Simulation summary

- C₁₆H₄Cl₄N₄ (#2), at p = 1.5 GPa: rVV10 CBM effective mass 1.83 mₑ
- Pb3Ti2SnO9 (Cm), -1.5% uniaxial strain along [001]: DFT (PBEsol) CBM effective mass 1.28 mₑ
- Ti₄Pb₃SrO₁₂ (#38): optB88-vdW (remark: doubtful) CBM effective mass 0.77 mₑ
- SnSrSe₂ (#26): TASK CBM effective mass 0.19 mₑ